First-principles data

| Formula | Space group | System | Theory | Remark | Result |
|---|---|---|---|---|---|
| SiGe | P-6m2 | - | DFT-HSE06 | doubtful: it includes the strain energy of another functional's geometry | total energy per atom referenced to the zinc-blende (B3) structure 8.89 meV atom⁻¹ |
| Ga₄InP₂Sb₃ | R3m | on the lattice of InGa4P2As3 | DFT-PBEsol | - | computed bandgap energy 0.00 eV |
| cesium potassium arsenide CsK₂As | Fm-3m | - | DFT-PBEsol | - | computed bandgap energy 0.93 eV |
| Al₃InP₂As₂ | R3m | at 6 GPa | DFT-HSE06 | - | volume 21.4 Å³ per atom |